Calculated properties

Calculations on the band of the O-H stretch of hydrogen-bonded OH bonded to Si (one mode per cell) at the reacting site before the step O-H* + (O)2MoCl3* → (O)3MoCl2* + HCl (earlier: MoCl5 binds at O-H and loses Cl as HCl, then the grafted group loses Cl as HCl to another O-H) on amorphous SiO2 with 4.1 OH per nm² (1.5 nm² cell) with r2SCAN+rVV10 (remark: not checked against measurements; one small patch, and a learned potential made the glass; noisy force constants) yield an out-of-plane IR intensity per cell of 15 km/mol.